tungsten [Im-3m], Br–vacancy complex | r2SCAN+rVV10 on rescaled r2SCAN geometries (remark: not checked against measurements; the small cell strains the interstitial, raising its energy) | log10 of the vacancy-to-host-atom ratio at which half of the bromine is trapped at 100 °C: -140.4 | log10 of the vacancy-to-host-atom ratio at which half of the bromine is trapped at 400 °C: -78.1 | log10 of the vacancy-to-host-atom ratio at which half of the bromine is trapped at 800 °C: -49.2